Calculated properties

Q: What does RPBE on r2SCAN geometries give for one impact of a neutral 50 eV Ar atom on Mo(110)-(2×1)-O, 0.5 ML O in threefold hollow sites (normal incidence, aimed 0.1 Å from the highest Mo atom, on a line passing 1.77 Å from an O 1.1 Å above the top and 1.78 Å from an O 1.1 Å above the top, slab at 0 K) (remark: not checked against measurements; one trajectory, not a mean)?
A: The residual energy change ΔE (relaxed slab and departed species at rest minus unperturbed slab and free projectile) is 0.81 eV.

Q: What does rev-vdW-DF2 on r2SCAN+rVV10 geometries give for the reaction Si-O + NH3 → Si-NH2 + H-O of one molecule with one Si-O bond in x = 1.5 composition of a-SiOₓ modeled by Si₄₄O₆₆ (via the lowest-energy TS located among the bonds studied) (remark: barely checked against measurements; the glass is a bond-switching model; probably about 0.2 eV too low, to judge by coupled cluster on molecules)?
A: The E_act with respect to the molecule's most favorable state next to the bond is 0.97 eV.

Q: What does rev-vdW-DF2 give for the reaction Si2H6* → 2 SiH3* on Si-terminated Mo3Si(110) precovered with 5.9 I per nm² (1.35 nm² cell) (remark: the layer rearranges into a higher form than its reference, and a lower one may exist)?
A: The breaking Si–Si bond length in the transition state is 2.66 Å, the absolute value of the transition-state imaginary frequency, frozen slab is 214 cm^-1, the net QTAIM charge on the adsorbate in the transition state is -0.12 e and the ZPE correction to the forward barrier is -0.05 eV.

Task: estimate the HSE06+D3(BJ)//r2SCAN+rVV10 result for the In_6 cluster on a 1T-SnS₂ monolayer (lowest-energy isomer identified, without surface reaction) (remark: the same calculation in r2SCAN+rVV10 missed its lab check; a larger cell may hold a lower, longer shape; rests on an intact structure that is metastable against reacting with the surface).
Answer: average adatom–adatom binding energy per atom of the cluster, isolated-adatom reference (positive = attractive) 0.00 eV, energy released per atom on forming the adsorbed cluster from free gas-phase atoms (positive if exothermic) 2.34 eV and fragmentation energy, N → 4 + 2 atoms, both fragments adsorbed 0.61 eV